Calculated properties

Crystal	Case	Functional	Remark	O 1s CLS in the initial-state approximation, relative to the substrate peak [eV]
a-HfO₂ with F coverage of 6.7 nm⁻²	O atom (bonded to O and 2 Hf of the surface) of adsorbed atomic O, adsorbed at an areal density of 0.84/nm²	r²SCAN ΔSCF on r²SCAN+rVV10 geometries	its lab check passed, but had no case like this; one small patch, and a learned potential made the glass; the surface is metastable, as it has a lower form; a bond of the surface opens	1.77